Calculated properties

compound, case, functional, remark, N-H bond distance [Å], N-C bond distance [Å], height h above the top non-H atom of the adsorbate-free slab [Å]
amorphous SiO2 surface at a coverage of 4.1 Si-CH3 groups per nm², "N atom (in a molecule with no bond to the surface; bonded to 2 H and C) of intact adsorbed aniline, surface coverage 0.69 nm⁻²", r2SCAN+rVV10, "one small patch, and a learned potential made the glass", 1.01, 1.38, -2.7